PbAl2ZrO6 (space group P-3m1) was studied in DFT (PBEsol), where its theoretical smallest direct gap equals 1.224 eV.